Compound; Symmetry; Case; Functional; Energy relative to the Cm ordering with 50% unlike pairs [meV atom⁻¹]
Sn3Si5Ge8; Cm; Cm order with 29% unlike pairs; GFN1-xTB (tight binding); 20.13